{"compound": "N substituting for O near the SiO2/GaN interfaces on both polar faces", "system": "1.2 Å into amorphous SiO2 from interface 2 (N face, (000-1), of GaN), site bonded to 2 Si", "method": "HSE06", "remark": "one site in one model; a metastable level; includes a wider rearrangement of the stack; not converged with the cell's size; this method missed its lab check; includes rebonding", "ΔQ between the relaxed geometries of charge states +1 and 0 [amu^½ Å]": 11.7}
{"compound": "SiHCl3 adsorbed on the Cp-precovered, Co/Si-terminated CoSi(100) surface (1.9 Cp/nm²)", "system": "simulation cell of 1.56 nm² in the surface plane", "method": "rev-vdW-DF2", "remark": "this method missed its lab check on clean surfaces; a pose with a barely broken bond is lower; an adsorbed state may be short-lived; it may split as it lands; the clean surface's cell may differ in width; it binds differently on the clean surface", "change in adsorption energy relative to the clean surface (positive = weaker binding) [eV]": 0.50}
{"compound": "clean (100) surface of TiN", "system": "In atom (in CH3In; bonded to C, and to 2 Ti of the surface) of the adsorbed product of the step InMe2* → InMe* + Me* (earlier: InMe3 dissociates at its bond to Me), at a coverage of 0.86/nm²", "method": "PBEsol ΔSCF on r2SCAN+rVV10 geometries", "remark": "its lab check passed, but had no case like this; the program warned about the relaxation's electronic state; its calibration, in a metal, may not carry over; the product may have lower forms", "binding energy of the In 3d5/2 photoemission line (zero at the Fermi level, calibrated using one measured line) [eV]": 444.47}
{"compound": "the aqueous oxidation of the Si-Si bond of SiH3-SiH3 (a cluster model of silicon) by H2SO5", "system": "3 further explicit waters, etchant at 1 mol/L, its parts already together, one-step oxidation", "method": "r2SCAN-D4/SMD//B3LYP-D4", "remark": "this method missed its lab check; the change with temperature is unreliable; another saddle is lower in this method", "lg(k/s⁻¹) per bond from Eyring theory at 80 °C and c(preassociated etchant) = 1 mol/L": -1.8, "lg(k/s⁻¹) per bond from Eyring theory at 130 °C and c(preassociated etchant) = 1 mol/L": -1.1}
{"compound": "the reaction SiCl3N(C(CH3)(NCH3))(CH3)* → SiCl2N(C(CH3)(NCH3))(CH3)* + Cl* on Sc/Si-terminated ScSi(010) (axes c < a < b)", "method": "harmonic transition-state theory on rev-vdW-DF2", "remark": "this method missed its lab check on barriers; no saddle, as the path falls straight to the products; a reactant or product has no intact minimum", "common logarithm of the rate constant of the back reaction in s⁻¹ per site, at 300 °C and unit coverages": -9.3}
{"compound": "amorphous In-Ga-Zn-O (In:Ga:Zn = 5:1:6)", "system": "Zn atom (bonded to 4 O; 3.74 Å from the defect) at interstitial H (charge -1; as H on metal; nearest metals Zn at 1.7 Å, In at 1.9 Å, Zn at 2.2 Å, Zn at 3.3 Å and In at 3.5 Å)", "method": "HSE06 on r2SCAN geometries", "remark": "such values missed their lab check; a learned potential made the glass; usually not the lowest form at this charge", "⁶⁷Zn NMR quadrupolar coupling parameter C_Q [MHz]": -24.2}
{"compound": "S at the coincidence boundary between Ru (0001) and TiN (001)", "system": "interfacial solute density of one atom per 1.01 nm², 16:11 surface cells in coincidence at 4.3°, TiN side strained by 3.1% and -0.2%", "method": "PBEsol", "remark": "not checked against measurements; an idealized interface, with no sites tried inside the TiN", "solute segregation energy to the lowest-energy site from a substitutional site in bulk Ru (negative if bound) [eV]": -2.45}
{"compound": "wurtzite gallium nitride", "space_group": "P63mc", "system": "gallium vacancy defect neighboring a magnesium-on-gallium substitution (VGa–MgGa), spin state with total moment 0 μB for defect charge 0 and 1 μB for defect charge -1, metastable form of the defect at charge -1", "method": "HSE06", "remark": "a lower electronic state was found; such energies were too low in their lab check", "Eem^vert (e⁻ capture, initial q = 0) [eV]": 0.30, "Franck-Condon photoionization energy for electron release from charge -1 [eV]": 2.36, "vertical emission energy for recombination of a valence band hole with the defect in charge state -1 [eV]": 0.86, "vertical optical ionization energy, hole to the valence band, initial charge state 0 [eV]": 2.91}